DFT results

- La10In3Sb3 [No. 189]: vdW-DF-C09 density of states N(E) averaged over approximately E_F ± 0.4 eV 1.201 states/eV per atom
- Ag2ZnGeS4 [No. 31], (110)-oriented surface, film 10.2 angstroms in thickness: r2SCAN VBM depth below vacuum 5.78 eV
- Ti4InSnC2 [No. 187], (11-20)-oriented surface, film 6.2 angstroms in thickness: LDA vacuum work function 3.77 eV
- chalcopyrite zinc tin arsenide: PBEsol unit-cell parameter a 5.846 angstrom, c-axis lattice parameter 11.75 angstrom, crystal density 5.525 g/cc, avg. NN distance r_NN 2.495 angstrom, average distance between Sn and its 4 nearest neighbours 2.625 angstrom [experiment: a = 5.852, c = 11.705 Å (tetragonal), density 5.53 g/cm³ (chalcopyrite, pycnometric)]